Computed values

SrPdNiSb2(100) surface [P4/nmm], 6.8-Å-thick slab by r2SCAN => mean distance to the nearest neighbour 2.712 Å, distance between the film's outermost nuclei 5.167 Å, shortest distance between two atoms 2.435 Å